Relaxed structures from a DFT study of SiH(CH3)3 adsorbed on Ir(111) precovered with 7.8 Si per nm²

They can include metastable forms and reference structures, such as a clean host or a free molecule. Learned potentials proposed many of the starting structures, and made any amorphous part.

A slab (C3H10Ir96Si9), relaxed in rev-vdW-DF2 with the first 64 atoms held:
118
Lattice="10.9144 0 0 -5.4572 9.4522 0 0 0 32.5" pbc="T T F"
Ir 1.364 0.788 6
Ir 4.093 0.788 6
Ir 6.822 0.788 6
Ir 9.55 0.788 6
Ir 0 3.151 6
Ir 2.729 3.151 6
Ir 5.457 3.151 6
Ir 8.186 3.151 6
Ir -1.364 5.514 6
Ir 1.364 5.514 6
Ir 4.093 5.514 6
Ir 6.822 5.514 6
Ir -2.729 7.877 6
Ir 0 7.877 6
Ir 2.729 7.877 6
Ir 5.457 7.877 6
Ir 0 0 8.228
Ir 2.729 0 8.228
Ir 5.457 0 8.228
Ir 8.186 0 8.228
Ir -1.364 2.363 8.228
Ir 1.364 2.363 8.228
Ir 4.093 2.363 8.228
Ir 6.822 2.363 8.228
Ir -2.729 4.726 8.228
Ir 0 4.726 8.228
Ir 2.729 4.726 8.228
Ir 5.457 4.726 8.228
Ir -4.093 7.089 8.228
Ir -1.364 7.089 8.228
Ir 1.364 7.089 8.228
Ir 4.093 7.089 8.228
Ir 0 1.575 10.456
Ir 2.729 1.575 10.456
Ir 5.457 1.575 10.456
Ir 8.186 1.575 10.456
Ir -1.364 3.938 10.456
Ir 1.364 3.938 10.456
Ir 4.093 3.938 10.456
Ir 6.822 3.938 10.456
Ir -2.729 6.301 10.456
Ir 0 6.301 10.456
Ir 2.729 6.301 10.456
Ir 5.457 6.301 10.456
Ir -4.093 8.665 10.456
Ir -1.364 8.665 10.456
Ir 1.364 8.665 10.456
Ir 4.093 8.665 10.456
Ir 1.364 0.788 12.684
Ir 4.093 0.788 12.684
Ir 6.822 0.788 12.684
Ir 9.55 0.788 12.684
Ir 0 3.151 12.684
Ir 2.729 3.151 12.684
Ir 5.457 3.151 12.684
Ir 8.186 3.151 12.684
Ir -1.364 5.514 12.684
Ir 1.364 5.514 12.684
Ir 4.093 5.514 12.684
Ir 6.822 5.514 12.684
Ir -2.729 7.877 12.684
Ir 0 7.877 12.684
Ir 2.729 7.877 12.684
Ir 5.457 7.877 12.684
Ir -1.352 2.349 14.899
Ir 4.106 2.35 14.899
Ir 1.373 2.364 14.886
Ir 6.83 2.363 14.888
Ir 0 4.724 14.892
Ir 2.728 4.715 14.899
Ir 5.458 4.725 14.891
Ir 8.185 4.714 14.899
Ir -4.084 7.089 14.889
Ir -1.351 7.075 14.901
Ir 1.373 7.089 14.891
Ir 4.105 7.075 14.9
Ir -5.457 9.45 14.891
Ir -2.73 9.44 14.897
Ir 2.727 9.44 14.899
Ir 0.001 9.45 14.891
Ir 0.039 1.563 17.126
Ir 5.495 1.563 17.126
Ir 1.351 3.931 17.131
Ir 6.809 3.932 17.131
Ir 0.038 6.29 17.131
Ir 5.496 6.289 17.13
Ir -4.105 8.658 17.131
Ir 1.353 8.659 17.134
Ir 2.708 1.569 17.161
Ir 8.168 1.57 17.168
Ir -1.325 3.926 17.185
Ir 4.132 3.927 17.182
Ir -2.746 6.297 17.171
Ir 2.711 6.296 17.174
Ir -1.325 8.653 17.182
Ir 4.133 8.652 17.179
Si -1.251 2.274 18.994
Si 4.193 2.278 18.987
Si 2.645 4.663 18.999
Si 8.101 4.67 18.997
Si -1.252 7.012 18.999
Si 4.205 7.013 18.998
Si -2.808 9.397 18.997
Si 2.649 9.399 18.999
H 6.763 2.245 20.478
H 4.596 3.798 21.943
H 4.646 0.659 21.963
Si 6.568 2.258 21.971
H 6.117 4.71 22.075
H 0.735 9.249 22.136
C 5.636 0.696 22.445
C 5.591 3.803 22.413
H 8.857 1.41 22.501
H 8.829 3.188 22.485
C 8.263 2.292 22.784
H 5.483 0.641 23.534
H 5.449 3.881 23.502
H 8.171 2.301 23.881

A slab (C3H10Ir96Si9), relaxed in rev-vdW-DF2 with the first 64 atoms held:
118
Lattice="10.9144 0 0 -5.4572 9.4522 0 0 0 32.5" pbc="T T F"
Ir 1.364 0.788 6
Ir 4.093 0.788 6
Ir 6.822 0.788 6
Ir 9.55 0.788 6
Ir 0 3.151 6
Ir 2.729 3.151 6
Ir 5.457 3.151 6
Ir 8.186 3.151 6
Ir -1.364 5.514 6
Ir 1.364 5.514 6
Ir 4.093 5.514 6
Ir 6.822 5.514 6
Ir -2.729 7.877 6
Ir 0 7.877 6
Ir 2.729 7.877 6
Ir 5.457 7.877 6
Ir 0 0 8.228
Ir 2.729 0 8.228
Ir 5.457 0 8.228
Ir 8.186 0 8.228
Ir -1.364 2.363 8.228
Ir 1.364 2.363 8.228
Ir 4.093 2.363 8.228
Ir 6.822 2.363 8.228
Ir -2.729 4.726 8.228
Ir 0 4.726 8.228
Ir 2.729 4.726 8.228
Ir 5.457 4.726 8.228
Ir -4.093 7.089 8.228
Ir -1.364 7.089 8.228
Ir 1.364 7.089 8.228
Ir 4.093 7.089 8.228
Ir 0 1.575 10.456
Ir 2.729 1.575 10.456
Ir 5.457 1.575 10.456
Ir 8.186 1.575 10.456
Ir -1.364 3.938 10.456
Ir 1.364 3.938 10.456
Ir 4.093 3.938 10.456
Ir 6.822 3.938 10.456
Ir -2.729 6.301 10.456
Ir 0 6.301 10.456
Ir 2.729 6.301 10.456
Ir 5.457 6.301 10.456
Ir -4.093 8.665 10.456
Ir -1.364 8.665 10.456
Ir 1.364 8.665 10.456
Ir 4.093 8.665 10.456
Ir 1.364 0.788 12.684
Ir 4.093 0.788 12.684
Ir 6.822 0.788 12.684
Ir 9.55 0.788 12.684
Ir 0 3.151 12.684
Ir 2.729 3.151 12.684
Ir 5.457 3.151 12.684
Ir 8.186 3.151 12.684
Ir -1.364 5.514 12.684
Ir 1.364 5.514 12.684
Ir 4.093 5.514 12.684
Ir 6.822 5.514 12.684
Ir -2.729 7.877 12.684
Ir 0 7.877 12.684
Ir 2.729 7.877 12.684
Ir 5.457 7.877 12.684
Ir 0.001 0 14.888
Ir -1.352 2.349 14.901
Ir 4.106 2.349 14.9
Ir 1.374 2.362 14.889
Ir 6.83 2.363 14.889
Ir 0.001 4.725 14.893
Ir 2.727 4.714 14.899
Ir 5.458 4.724 14.891
Ir 8.185 4.714 14.899
Ir -4.083 7.088 14.889
Ir -1.352 7.075 14.901
Ir 1.373 7.088 14.889
Ir 4.105 7.074 14.899
Ir -2.73 9.441 14.897
Ir 2.727 9.441 14.897
Ir 0.001 9.451 14.89
Ir 0.038 1.563 17.13
Ir 5.495 1.563 17.13
Ir 1.352 3.931 17.131
Ir 6.808 3.931 17.131
Ir 0.037 6.291 17.133
Ir 5.495 6.289 17.131
Ir -4.106 8.657 17.127
Ir 1.353 8.657 17.128
Ir 2.711 1.569 17.174
Ir 8.168 1.571 17.172
Ir -1.325 3.926 17.182
Ir 4.132 3.927 17.179
Ir -2.747 6.295 17.171
Ir 2.711 6.296 17.174
Ir -1.325 8.653 17.176
Ir 4.136 8.651 17.169
Si -1.253 2.284 18.999
Si 4.205 2.287 18.998
Si 2.645 4.664 18.998
Si 8.101 4.665 18.998
Si -1.256 7.02 18.998
Si 4.202 7.017 18.997
Si -2.814 9.382 18.994
Si 2.658 9.385 18.987
H 0.095 9.273 20.483
H 2.242 7.646 21.886
H 7.701 1.329 22.015
H 0.71 6.752 22.019
Si 0.295 9.213 21.975
H 6.168 2.212 22.198
C 1.253 7.644 22.37
H 3.477 0.627 22.536
C 6.708 1.297 22.489
H -1.978 8.302 22.47
C -1.398 9.181 22.792
H 1.409 7.539 23.455
H 6.855 1.324 23.58
H -1.302 9.14 23.888

A slab (C3H10Ir96Si9), relaxed in rev-vdW-DF2 with the first 64 atoms held:
118
Lattice="10.9144 0 0 -5.4572 9.4522 0 0 0 32.5" pbc="T T F"
Ir 1.364 0.788 6
Ir 4.093 0.788 6
Ir 6.822 0.788 6
Ir 9.55 0.788 6
Ir 0 3.151 6
Ir 2.729 3.151 6
Ir 5.457 3.151 6
Ir 8.186 3.151 6
Ir -1.364 5.514 6
Ir 1.364 5.514 6
Ir 4.093 5.514 6
Ir 6.822 5.514 6
Ir -2.729 7.877 6
Ir 0 7.877 6
Ir 2.729 7.877 6
Ir 5.457 7.877 6
Ir 0 0 8.228
Ir 2.729 0 8.228
Ir 5.457 0 8.228
Ir 8.186 0 8.228
Ir -1.364 2.363 8.228
Ir 1.364 2.363 8.228
Ir 4.093 2.363 8.228
Ir 6.822 2.363 8.228
Ir -2.729 4.726 8.228
Ir 0 4.726 8.228
Ir 2.729 4.726 8.228
Ir 5.457 4.726 8.228
Ir -4.093 7.089 8.228
Ir -1.364 7.089 8.228
Ir 1.364 7.089 8.228
Ir 4.093 7.089 8.228
Ir 0 1.575 10.456
Ir 2.729 1.575 10.456
Ir 5.457 1.575 10.456
Ir 8.186 1.575 10.456
Ir -1.364 3.938 10.456
Ir 1.364 3.938 10.456
Ir 4.093 3.938 10.456
Ir 6.822 3.938 10.456
Ir -2.729 6.301 10.456
Ir 0 6.301 10.456
Ir 2.729 6.301 10.456
Ir 5.457 6.301 10.456
Ir -4.093 8.665 10.456
Ir -1.364 8.665 10.456
Ir 1.364 8.665 10.456
Ir 4.093 8.665 10.456
Ir 1.364 0.788 12.684
Ir 4.093 0.788 12.684
Ir 6.822 0.788 12.684
Ir 9.55 0.788 12.684
Ir 0 3.151 12.684
Ir 2.729 3.151 12.684
Ir 5.457 3.151 12.684
Ir 8.186 3.151 12.684
Ir -1.364 5.514 12.684
Ir 1.364 5.514 12.684
Ir 4.093 5.514 12.684
Ir 6.822 5.514 12.684
Ir -2.729 7.877 12.684
Ir 0 7.877 12.684
Ir 2.729 7.877 12.684
Ir 5.457 7.877 12.684
Ir -1.351 2.349 14.899
Ir 4.105 2.349 14.899
Ir 1.373 2.363 14.888
Ir 6.83 2.364 14.886
Ir 0.001 4.725 14.891
Ir 2.727 4.714 14.899
Ir 5.457 4.724 14.892
Ir 8.185 4.715 14.899
Ir -4.084 7.089 14.891
Ir -1.352 7.074 14.9
Ir 1.374 7.088 14.889
Ir 4.106 7.075 14.901
Ir -2.73 9.44 14.899
Ir 0.001 9.45 14.89
Ir 2.727 9.44 14.897
Ir -5.457 9.45 14.891
Ir 0.037 1.563 17.126
Ir 5.496 1.563 17.126
Ir 1.352 3.931 17.131
Ir 6.809 3.931 17.131
Ir 0.039 6.289 17.13
Ir 5.495 6.289 17.131
Ir -4.105 8.658 17.134
Ir 1.352 8.658 17.131
Ir 2.711 1.569 17.168
Ir 8.165 1.569 17.161
Ir -1.325 3.927 17.181
Ir 4.132 3.926 17.184
Ir -2.746 6.296 17.174
Ir 2.711 6.296 17.172
Ir -1.324 8.652 17.177
Ir 4.132 8.653 17.182
Si -1.265 2.279 18.987
Si 4.205 2.275 18.994
Si 2.643 4.666 18.999
Si 8.102 4.663 18.999
Si -1.252 7.013 18.998
Si 4.204 7.012 18.998
Si -2.806 9.398 18.997
Si 2.648 9.397 18.997
H 1.286 2.183 20.486
H 10.086 0.479 21.847
Si 1.083 2.087 21.975
H -0.901 3.609 22.044
H -4.735 9.068 21.971
C 0.159 0.489 22.335
H 0.611 4.522 22.25
H 3.373 1.215 22.458
C 0.092 3.588 22.519
H 3.337 2.99 22.559
C 2.774 2.074 22.796
H 0.001 0.36 23.418
H -0.057 3.588 23.61
H 2.678 2.01 23.891

A slab (C3H10Ir96Si9), relaxed in rev-vdW-DF2 with the first 64 atoms held:
118
Lattice="10.9144 0 0 -5.4572 9.4522 0 0 0 32.5" pbc="T T F"
Ir 1.364 0.788 6
Ir 4.093 0.788 6
Ir 6.822 0.788 6
Ir 9.55 0.788 6
Ir 0 3.151 6
Ir 2.729 3.151 6
Ir 5.457 3.151 6
Ir 8.186 3.151 6
Ir -1.364 5.514 6
Ir 1.364 5.514 6
Ir 4.093 5.514 6
Ir 6.822 5.514 6
Ir -2.729 7.877 6
Ir 0 7.877 6
Ir 2.729 7.877 6
Ir 5.457 7.877 6
Ir 0 0 8.228
Ir 2.729 0 8.228
Ir 5.457 0 8.228
Ir 8.186 0 8.228
Ir -1.364 2.363 8.228
Ir 1.364 2.363 8.228
Ir 4.093 2.363 8.228
Ir 6.822 2.363 8.228
Ir -2.729 4.726 8.228
Ir 0 4.726 8.228
Ir 2.729 4.726 8.228
Ir 5.457 4.726 8.228
Ir -4.093 7.089 8.228
Ir -1.364 7.089 8.228
Ir 1.364 7.089 8.228
Ir 4.093 7.089 8.228
Ir 0 1.575 10.456
Ir 2.729 1.575 10.456
Ir 5.457 1.575 10.456
Ir 8.186 1.575 10.456
Ir -1.364 3.938 10.456
Ir 1.364 3.938 10.456
Ir 4.093 3.938 10.456
Ir 6.822 3.938 10.456
Ir -2.729 6.301 10.456
Ir 0 6.301 10.456
Ir 2.729 6.301 10.456
Ir 5.457 6.301 10.456
Ir -4.093 8.665 10.456
Ir -1.364 8.665 10.456
Ir 1.364 8.665 10.456
Ir 4.093 8.665 10.456
Ir 1.364 0.788 12.684
Ir 4.093 0.788 12.684
Ir 6.822 0.788 12.684
Ir 9.55 0.788 12.684
Ir 0 3.151 12.684
Ir 2.729 3.151 12.684
Ir 5.457 3.151 12.684
Ir 8.186 3.151 12.684
Ir -1.364 5.514 12.684
Ir 1.364 5.514 12.684
Ir 4.093 5.514 12.684
Ir 6.822 5.514 12.684
Ir -2.729 7.877 12.684
Ir 0 7.877 12.684
Ir 2.729 7.877 12.684
Ir 5.457 7.877 12.684
Ir -1.352 2.348 14.899
Ir 4.106 2.349 14.901
Ir 1.374 2.362 14.889
Ir 6.83 2.362 14.889
Ir 0.002 4.726 14.888
Ir 2.727 4.715 14.897
Ir 5.458 4.725 14.89
Ir 8.185 4.715 14.897
Ir -4.084 7.089 14.889
Ir -1.352 7.075 14.902
Ir 1.374 7.088 14.889
Ir 4.105 7.075 14.9
Ir -2.729 9.44 14.899
Ir 2.727 9.441 14.898
Ir -5.457 9.451 14.891
Ir 0.001 9.451 14.893
Ir 0.038 1.563 17.131
Ir 5.494 1.565 17.133
Ir 1.351 3.931 17.127
Ir 6.81 3.931 17.127
Ir 0.038 6.289 17.13
Ir 5.495 6.29 17.13
Ir -4.107 8.657 17.131
Ir 1.351 8.658 17.131
Ir 2.711 1.57 17.172
Ir 8.168 1.57 17.174
Ir -1.322 3.925 17.169
Ir 4.132 3.927 17.176
Ir -2.747 6.296 17.174
Ir 2.711 6.296 17.175
Ir -1.325 8.652 17.182
Ir 4.131 8.654 17.177
Si -1.256 2.291 18.997
Si 4.203 2.295 19
Si 2.643 4.655 18.994
Si 8.115 4.656 18.987
Si -1.253 7.01 18.999
Si 4.204 7.017 18.997
Si -2.814 9.391 18.998
Si 2.645 9.391 18.998
H 5.553 4.62 20.481
H -3.203 6.229 21.904
H 7.687 3.092 22.003
Si 5.751 4.674 21.974
H 6.183 7.132 22.012
H 6.148 2.221 22.203
C 6.715 6.238 22.373
C 6.698 3.133 22.486
H 3.468 3.824 22.528
H 3.486 5.601 22.471
C 4.058 4.716 22.789
H 6.857 6.346 23.46
H 6.853 3.108 23.576
H 4.152 4.75 23.885

A slab (C3H10Ir96Si9), relaxed in rev-vdW-DF2 with the first 64 atoms held:
118
Lattice="10.9144 0 0 -5.4572 9.4522 0 0 0 32.5" pbc="T T F"
Ir 1.364 0.788 6
Ir 4.093 0.788 6
Ir 6.822 0.788 6
Ir 9.55 0.788 6
Ir 0 3.151 6
Ir 2.729 3.151 6
Ir 5.457 3.151 6
Ir 8.186 3.151 6
Ir -1.364 5.514 6
Ir 1.364 5.514 6
Ir 4.093 5.514 6
Ir 6.822 5.514 6
Ir -2.729 7.877 6
Ir 0 7.877 6
Ir 2.729 7.877 6
Ir 5.457 7.877 6
Ir 0 0 8.228
Ir 2.729 0 8.228
Ir 5.457 0 8.228
Ir 8.186 0 8.228
Ir -1.364 2.363 8.228
Ir 1.364 2.363 8.228
Ir 4.093 2.363 8.228
Ir 6.822 2.363 8.228
Ir -2.729 4.726 8.228
Ir 0 4.726 8.228
Ir 2.729 4.726 8.228
Ir 5.457 4.726 8.228
Ir -4.093 7.089 8.228
Ir -1.364 7.089 8.228
Ir 1.364 7.089 8.228
Ir 4.093 7.089 8.228
Ir 0 1.575 10.456
Ir 2.729 1.575 10.456
Ir 5.457 1.575 10.456
Ir 8.186 1.575 10.456
Ir -1.364 3.938 10.456
Ir 1.364 3.938 10.456
Ir 4.093 3.938 10.456
Ir 6.822 3.938 10.456
Ir -2.729 6.301 10.456
Ir 0 6.301 10.456
Ir 2.729 6.301 10.456
Ir 5.457 6.301 10.456
Ir -4.093 8.665 10.456
Ir -1.364 8.665 10.456
Ir 1.364 8.665 10.456
Ir 4.093 8.665 10.456
Ir 1.364 0.788 12.684
Ir 4.093 0.788 12.684
Ir 6.822 0.788 12.684
Ir 9.55 0.788 12.684
Ir 0 3.151 12.684
Ir 2.729 3.151 12.684
Ir 5.457 3.151 12.684
Ir 8.186 3.151 12.684
Ir -1.364 5.514 12.684
Ir 1.364 5.514 12.684
Ir 4.093 5.514 12.684
Ir 6.822 5.514 12.684
Ir -2.729 7.877 12.684
Ir 0 7.877 12.684
Ir 2.729 7.877 12.684
Ir 5.457 7.877 12.684
Ir -1.351 2.349 14.9
Ir 4.105 2.349 14.9
Ir 1.373 2.363 14.89
Ir 6.83 2.363 14.887
Ir 0.001 4.724 14.892
Ir 2.728 4.714 14.898
Ir 5.458 4.725 14.891
Ir 8.185 4.714 14.899
Ir -4.084 7.089 14.89
Ir -1.352 7.074 14.899
Ir 1.373 7.089 14.887
Ir 4.106 7.075 14.9
Ir -2.73 9.441 14.898
Ir 2.728 9.44 14.898
Ir -5.457 9.451 14.893
Ir 0.001 9.451 14.888
Ir 0.038 1.563 17.133
Ir 5.496 1.563 17.128
Ir 1.352 3.932 17.134
Ir 6.809 3.931 17.13
Ir 0.038 6.29 17.13
Ir 5.496 6.289 17.13
Ir -4.106 8.656 17.131
Ir 1.352 8.658 17.129
Ir 2.711 1.571 17.173
Ir 8.166 1.569 17.165
Ir -1.325 3.926 17.18
Ir 4.133 3.926 17.181
Ir -2.746 6.295 17.174
Ir 2.709 6.297 17.163
Ir -1.321 8.651 17.171
Ir 4.132 8.652 17.187
Si -1.268 2.28 18.993
Si 4.211 2.284 18.997
Si 2.651 4.675 18.995
Si 8.103 4.661 18.999
Si -1.254 7.013 18.998
Si 4.196 6.998 18.994
Si -2.793 9.383 18.984
Si 2.642 9.394 18.998
H 1.485 2.33 20.949
H -5.018 8.868 21.006
C 1.158 2.47 21.993
H 0.147 2.905 21.97
C 5.541 9.032 22.038
H 4.498 9.38 21.981
H 3.373 0.014 22.051
H 1.833 3.205 22.458
H 5.545 8.058 22.551
Si 1.181 0.831 22.919
C 2.94 0.18 23.05
H 3.59 0.891 23.582
H -2.485 8.675 23.592
H 0.643 1.053 24.301
